Computed values

Task: estimate the r2SCAN+rVV10 on r2SCAN geometries result for the recoil ejection of Br from the surface of surface formed when 6.8 Br atoms per nm² are added to clean Si(100) with p(2×2) dimer buckling (Br recoil perpendicular to and away from the surface, outermost site, 1 Br–Si surface bond, cell area 1.18 nm², 0 K) (remark: the same calculation in r2SCAN missed its lab check on differences between elements' cohesive energies).
Answer: frozen-atom removal energy (to take neutral Br far away with every atom frozen) 3.69 eV